Computed values

With CCSD(T)//ωB97X-D3(BJ), we obtain for the gas-phase dissociation Si(NH2)(NMe2) → Si(NH2) + NMe2 (remark: not checked against measurements) a BDE at 0 K of 3.79 eV.
Calculations on the gas-phase dissociation Mo(NtBu)2(OH)2 → Mo(NtBu)(OH)2 + NtBu with ωB97M-V//ωB97X-D3(BJ) (remark: not checked against measurements; a ground state's spin is unsure) yield a BDE at 0 K of 4.37 eV.
With ωB97M-V//ωB97X-D3(BJ), we obtain for the gas-phase dissociation AlMe2(NCO) → AlMe(NCO) + CH3 (remark: not checked against measurements) a BDE at 0 K of 3.68 eV.
With PBE0-D3(BJ)//ωB97X-D3(BJ), we obtain for the gas-phase dissociation MoMeF3 → MoMeF2 + F (remark: not checked against measurements) a BDE at 0 K of 4.97 eV.